{"formula": "Ga3Br5", "sg": "Pmmn", "xc": "r2SCAN+rVV10", "net moment [μB/atom]": 0.00}
{"formula": "TaNb3V2Se16S2", "sg": "Pm", "xc": "r2SCAN+rVV10", "net moment [μB/atom]": 0.00}
{"formula": "GeNbO", "sg": "P-421m", "xc": "r2SCAN", "net moment [μB/atom]": 0.00}
{"formula": "FrCuTe3Se", "sg": "P212121", "xc": "r2SCAN+rVV10", "net moment [μB/atom]": 0.00}
{"formula": "YVCo3", "sg": "P-6m2", "xc": "r2SCAN", "remark": "the magnetic order is undecided", "net moment [μB/atom]": 0.00}
{"formula": "FeCo4SiB2", "sg": "I4/mcm", "xc": "r2SCAN", "net moment [μB/atom]": 0.00}
{"formula": "Mn2SBr2", "sg": "P-3m1", "xc": "r2SCAN+rVV10", "net moment [μB/atom]": 0.00}
{"formula": "LaMnThOsO7", "sg": "Imm2", "xc": "r2SCAN+U", "net moment [μB/atom]": 0.00}
{"formula": "SrAu4S3", "sg": "R-3c", "xc": "r2SCAN", "net moment [μB/atom]": 0.00}
{"formula": "ZrO(C2O4)", "sg": "Pnma", "xc": "r2SCAN+rVV10", "net moment [μB/atom]": 0.00}
{"formula": "Cu3Si", "sg": "Pmmn", "xc": "r2SCAN", "net moment [μB/atom]": 0.00}
{"formula": "MgV3Si2O8", "sg": "Cmcm", "xc": "r2SCAN+U", "net moment [μB/atom]": 0.00}
{"formula": "Zn2GeN2", "sg": "Pc", "xc": "r2SCAN", "net moment [μB/atom]": 0.00}
{"formula": "Ti2TaCN2", "sg": "P-3m1", "xc": "r2SCAN", "net moment [μB/atom]": 0.00}
{"formula": "AgThNTe", "sg": "P4/nmm", "xc": "r2SCAN", "net moment [μB/atom]": 0.00}
{"formula": "Ba2HfReN5", "sg": "P4/nmm", "xc": "r2SCAN", "net moment [μB/atom]": 0.00}
{"formula": "CsCoO2", "sg": "C2/c", "xc": "r2SCAN+U", "net moment [μB/atom]": 0.33}
{"formula": "MgSbO(PO4)", "sg": "P-1", "xc": "r2SCAN+U+rVV10", "net moment [μB/atom]": 0.00}
{"formula": "LaMnF6", "sg": "P-1", "xc": "r2SCAN+U", "remark": "the magnetic order is undecided", "net moment [μB/atom]": 0.50}
{"formula": "CaAgCuCl4", "sg": "Pm", "xc": "r2SCAN", "net moment [μB/atom]": 0.00}
{"formula": "LiPt2Al", "sg": "I4/mmm", "xc": "r2SCAN", "net moment [μB/atom]": 0.00}
{"formula": "SrVO3F", "sg": "R3", "xc": "r2SCAN", "net moment [μB/atom]": 0.00}
{"formula": "SrYAlTiO6", "sg": "P21", "xc": "r2SCAN", "net moment [μB/atom]": 0.00}
{"formula": "Mn2VS4", "sg": "Imma", "xc": "r2SCAN", "remark": "the magnetic order is undecided", "net moment [μB/atom]": 0.86}
{"formula": "Cu2ZnO2", "sg": "P-3m1", "xc": "r2SCAN", "remark": "the magnetic order is undecided", "net moment [μB/atom]": 0.07}
{"formula": "LaMgGaTe4", "sg": "Pnma", "xc": "r2SCAN+rVV10", "net moment [μB/atom]": 0.00}
{"formula": "Mn4Ni2PdCu9", "sg": "P4/mmm", "xc": "r2SCAN", "net moment [μB/atom]": 0.00}
{"formula": "Ti17MnO3", "sg": "R3m", "xc": "r2SCAN", "net moment [μB/atom]": 0.00}
{"formula": "Ba2MoN2", "sg": "I-4", "xc": "r2SCAN", "remark": "the magnetic order is undecided", "net moment [μB/atom]": 0.02}
{"formula": "Sc2MnAlBi", "sg": "Cmcm", "xc": "r2SCAN+rVV10", "net moment [μB/atom]": 0.00}
{"formula": "Zr3TiN5", "sg": "Cmc21", "xc": "r2SCAN", "net moment [μB/atom]": 0.00}
{"formula": "SrRh2Se4", "sg": "Pnma", "xc": "r2SCAN+rVV10", "net moment [μB/atom]": 0.00}